Ag2Au4Zn5 (C2/m) | r2SCAN meta-GGA | colour CIELAB (L*) 92 | colour CIELAB (a*) 0.00 | colour CIELAB (b*) 4 | colour CIELAB (C*) 4
Ba2Pt3CuGa4 (P-4m2) | r2SCAN meta-GGA | colour CIELAB (L*) 82 | colour CIELAB (a*) -6 | colour CIELAB (b*) 10 | colour CIELAB (C*) 11
La3IrZn3 (C2/m, No. 12) | r2SCAN meta-GGA | colour CIELAB (L*) 79 | colour CIELAB (a*) 1 | colour CIELAB (b*) 3 | colour CIELAB (C*) 3
Pt3Bi2S2 (C2/m, No. 12) | r2SCAN meta-GGA | colour CIELAB (L*) 75 | colour CIELAB (a*) 0.00 | colour CIELAB (b*) 5 | colour CIELAB (C*) 5
Sr2Rh3Sn4 (Fmmm, No. 69) | r2SCAN meta-GGA | colour CIELAB (L*) 79 | colour CIELAB (a*) -1 | colour CIELAB (b*) 2 | colour CIELAB (C*) 2
Ti6N5 (C2/m, No. 12) | r2SCAN meta-GGA | colour CIELAB (L*) 86 | colour CIELAB (a*) 0.00 | colour CIELAB (b*) 6 | colour CIELAB (C*) 6
EuCu4P3 (P4/mmm, No. 123) | r2SCAN meta-GGA | colour CIELAB (L*) 66 | colour CIELAB (a*) 2 | colour CIELAB (b*) -9 | colour CIELAB (C*) 9
Sc2RuGa (P4/mmm, No. 123) | r2SCAN meta-GGA | colour CIELAB (L*) 76 | colour CIELAB (a*) -1 | colour CIELAB (b*) 3 | colour CIELAB (C*) 3